{"compound": "MgCl2/PtTe2 heterobilayer", "method": "r2SCAN+rVV10", "binding energy Eb [meV/Å²]": 10.1, "vdW gap width [Å]": 3.70, "dipole-induced potential step at the interface [eV]": -0.141}
{"compound": "cubic BP(110) covered by cubic GaP(110)", "method": "r2SCAN+rVV10", "interfacial work of separation [J m⁻²]": 1.83, "shortest interfacial contact distance [Å]": 1.94, "interfacial dipole shift [eV]": -0.712}
{"compound": "I4/mcm KN3(112) on Fd-3m Ge(100), fit 2", "method": "r2SCAN+rVV10 with HSE06 band edges", "valence-band edge of KN3 above that of Ge [eV]": -3.39, "conduction-band edge of KN3 above that of Ge [eV]": 1.46}
{"compound": "Fm-3m HfN(100) on Pnma NiSi(001)", "method": "r2SCAN+rVV10", "interfacial work of separation [J m⁻²]": 2.40, "shortest interfacial contact distance [Å]": 1.87, "contact potential difference Φ(HfN) − Φ(NiSi) [eV]": -2.37}
{"compound": "thortveitite-type Lu2Si2O7(110) covered by Cu3Au-type HfIr3(100)", "method": "r2SCAN+rVV10", "shortest interfacial contact distance [Å]": 2.19, "interfacial dipole shift [eV]": 1.35}
{"compound": "hexagonal AlN(11-20) with an orthorhombic Ca3VN3(100) overlayer", "method": "r2SCAN+rVV10 with HSE06 band edges", "valence-band edge of Ca3VN3 above that of AlN [eV]": 1.35, "conduction-band edge of Ca3VN3 above that of AlN [eV]": -2.39}
{"compound": "tetragonal TiAl3(101)/half-Heusler NbFeSb(110) contact, coincidence cell 2", "method": "r2SCAN+rVV10 with HSE06 band edges", "remark": "this method failed a lab check: a barrier's change between two metals on one substrate", "φBn [eV]": 0.553, "φBp [eV]": 0.703}
{"compound": "tetragonal CdSnAs2(110) covered by cubic Laves phase NdMg2(110)", "method": "r2SCAN+rVV10", "shortest interfacial contact distance [Å]": 2.68, "interfacial dipole shift [eV]": -1.35}